DFT results

crystal	system	theory	remark	result
amorphous Al2O3 surface with an OH density of 7.2 nm⁻²	reaction OH* + PhSH → SPh* + H2O (PhSH = benzenethiol), slab cell with a surface area of 1.11 nm²	rev-vdW-DF2//r2SCAN+rVV10	not checked against measurements; one patch of a glass that a learned potential made; the slab has a lower form	E(adsorbed products) − E(separated reactants) -0.35 eV; reaction energy to the fully separated products, referenced to the separated reactants 0.04 eV; net reaction energy with reactants and products at infinite separation and the surface annealed -0.05 eV; desorption energy of the gaseous by-product 0.39 eV
reaction MoCp(CO)2(NO)* + O* → Mo(CO)2(NO)* + cyclo[CH(O)CHCHCHCH]* on Mo(321)	-	r2SCAN+rVV10//rev-vdW-DF2	this method puts whole depositions too far uphill	ΔE of reaction with adsorbates at infinite separation 1.08 eV
surface reaction C5H5* + O* → cyclo[CCHCHCHCH]* + OH* over Ru(10-15)	-	RPBE//rev-vdW-DF2	not checked against measurements	ΔE of reaction with adsorbates at infinite separation 0.32 eV
the reaction SiI2CH3* → CH3* + SiI2* on Si-terminated NbSi2(10-12)	-	rev-vdW-DF2	not checked against measurements; the surface itself rearranges	ΔE of reaction with adsorbates at infinite separation -0.08 eV
the reaction Mo((CH3)3CN)* → Mo* + (CH3)3CN* on Mo/N-terminated β-Mo2N(001)	-	RPBE//rev-vdW-DF2	this method puts whole depositions too far uphill; the program warned about an electronic state	ΔE of reaction with adsorbates at infinite separation 0.61 eV
CH3CH(CH3)NCH(O)CHNCH(CH3)CH3* → CH3CH(CH3)NCHCHO* + CH3CH(CH3)N* on Ni(111)	-	r2SCAN+rVV10//rev-vdW-DF2	not checked against measurements	ΔE of reaction with adsorbates at infinite separation -0.97 eV
a-Si3N4 slab terminated by NH2 (4.3 nm⁻²) and NH (4.3 nm⁻²)	reaction Mo(CO)6 → MoC6O6(NH2)* (in which the surface's Si-N bond parts, with what it took from the surface in brackets), slab cell with a surface area of 1.16 nm²	ωB97M-V//r2SCAN+rVV10	not checked against measurements; its edge-sharing tetrahedra may be unusually reactive; one patch of a glass that a learned potential made; the slab has a lower form	reaction energy to the adsorbed products relative to the separated reactants (annealed surface) -0.43 eV
reaction CO* → C* + O* on Si-terminated CoSi2(111) precovered with 16.1 Si per nm²	lateral cell area: 1.12 nm²	rev-vdW-DF2	not checked against measurements; the surface itself rearranges	ΔE of reaction with adsorbates at infinite separation -0.07 eV